According to HSE, ordered Ba0.5Sr0.5TiO3 (space group No. 38) (-4.5% axial strain in the [001] direction) has a computed band gap of 3.1 eV. When Ba0.5Sr0.5TiO3 (alloy, Pm-3m) is measured, the optical gap is 3.2 eV (film, spin-coated at 8000 rpm on Si(100), annealed 850 C, reflectance Tauc plot).

According to PET-MAD-S 1.6+D3(BJ) (machine-learned potential), a free-standing 2D crystal of AlGa5Se6 (+1.5% in-plane biaxial strain) has an E_strained − E_unstrained of 4.133 meV per atom and a mean in-plane stress (σ_xx + σ_yy)/2 (negative in compression) of 1.398 N/m.